Computed values

Fe2Pd3CuAl6 (No. 164) was studied in r²SCAN, where its volume per atom equals 13 Å³ per atom.